compound & symmetry & system & functional & result \\
\hline
As$_{7}$Ga$_{5}$In$_{3}$Sb & P1 & aluminum atom occupying a gallium lattice site (AlGa) (site 2 of 5), 1 in 10 & LC-ωPBE & calculated width of the largest electronic gap close to E$_{F}$ 4.748 eV; calculated E$_{LUMO}$ − E$_{HOMO}$ 4.748 eV \\
AsHfSbZr & P$\bar{3}$m1 & neutral interstitial antimony ($\mathrm{Sb_{i}}$), 32-atom cell & optB88-vdW & electronic density of states near the Fermi level (within about 0.4 eV) 0.401 states/eV per atom \\
GaGe$_{4}$Rh$_{3}$Y$_{2}$ & P$\bar{4}$m2 & neutral gallium-on-rhodium antisite (GaRh) (4-fold site), 30-atom cell & r2SCAN & electronic density of states near the Fermi level (within about 0.4 eV) 0.385 states/eV per atom \\
InSn2 & - & (001) film, about 7 Å thick, with Sb for the outermost Sn & PBEsol & calculated band gap E$_{g}$ 0.00 eV \\